## EuNa2S2 [P-3m1, no. 164]
r²SCAN+rVV10 results
calculated energy gap: 0.44 eV

## WFeHg2O6 [P1, no. 1]
r²SCAN+U results
magnetic moment: 0.00 μB per atom

## lithium beryllium silicate [Pmn2_1, no. 31]
DFT-r2SCAN results
modulus of rigidity: 65.8 GPa
Young modulus: 166 GPa

## Ga3Ru2Ni4Ta3 [I4/mmm, no. 139]
DFT-r2SCAN results
mass density: 12.12 g/cm³
cohesive energy: 5.73 eV/atom
DOS(EF): 0.63 per eV per atom

## NiCoO3 [R-3]
spin-polarised G0W0 from HSE06 results
energy of the lowest unoccupied d state relative to the CBM (G0W0 on HSE06): 0.00 eV

## LiSbO3 [C2/m]
DFT-r2SCAN results
magnetic moment: 0.00 μB per atom

## Co3Li2Na3N3 [P-62m, no. 189]
DFT-r2SCAN results
ΔEf: -0.22 eV/atom

## CoNiLi3O5 [P-1, no. 2]
r²SCAN+U results
energy relative to the most stable decomposition products: 40 meV per atom